Simulation summary

LDA gives LiBPO₄F (P2₁, No. 4) (compare: mixture) a DFT-LDA bandgap Eg of 6.57 eV.
LDA predicts that PtLi (P-6m2, No. 187) (compare: elements) has a DFT-LDA bandgap Eg of 0.00 eV.
LDA gives Lu₇Na₂K₃O₁₃ (Pmn2₁, No. 31) (compare: mixture) a DFT-LDA bandgap Eg of 3.57 eV.
LDA gives ThInNa₃O₅ (Cm, No. 8) (compare: mixture) a DFT-LDA bandgap Eg of 2.53 eV.